First-principles data

We ran PET-MAD-S 1.6+D3(BJ) (machine-learned potential) on rubidium hydroxide (space group Cmcm) (+1.5% shear deformation between [010] and [001]) and found that its energy relative to the unstrained cell is 0.039 meV/atom and its shear stress is 0.058 GPa.

We ran MACE-MPA-0 (machine-learned potential) on SnGe2SiO8 (space group C2/m) (+0.5% uniaxial strain along [001]) and found that its energy relative to the unstrained cell is 0.159 meV/atom and its uniaxial stress, positive in tension is 1.032 GPa.

We ran PET-MAD-S 1.6 (machine-learned potential) on a 2D sheet of HfPtSe3Te (ε_biax = +0.8% in plane) and found that its energy relative to the unstrained cell is 1.004 meV/atom and its mean in-plane stress, positive in tension is 0.501 N/m.

We ran PET-OMat-S (machine-learned potential) on the indium gallium aluminum nitride In3GaAl2N6 (space group Cm) (uniaxial [100] strain of -3%) and found that its energy relative to the unstrained cell is 7.782 meV/atom and its uniaxial stress, positive in tension is -6.052 GPa.